r2SCAN run on (112) orthorhombic Ca2TiO4 surface (space group Pnma) finished: E_surf = 1.1 J/m2
r2SCAN run on (10-13) trigonal ScMgIn surface (space group P3m1) finished: E_surf = 1.1 J/m2
r2SCAN run on (001) orthorhombic VWMo surface (space group Fmm2) finished: E_surf = 3.2 J/m2
PBE run on (100) NaCl-type SnSe surface finished: E_surf = 0.2 J/m2
r2SCAN run on (100) Heusler AgAuZn2 surface finished: E_surf = 1.0 J/m2
r2SCAN run on Ti6AgAu (space group Pm-3), (110) surface finished: E_surf = 2.3 J/m2
r2SCAN run on Re4OsPd3 (space group P-6m2), (0001) surface finished: E_surf = 1.5 J/m2
r2SCAN run on (311) cubic Laves phase YNi2 surface, ISPIN = 1 finished: E_surf = 1.6 J/m2